Computed values

ZrTi₂Co (Cmcm, orthorhombic) was studied in r2SCAN, where its bulk modulus B0 equals 126 GPa.